Calculated properties

| compound | space group | case | functional | theoretical energy band gap [eV] |
|---|---|---|---|---|
| RhNbSb | F-43m | (110) surface, 6.5-Å-thick slab | hybrid DFT (HSE06) | 0.00 |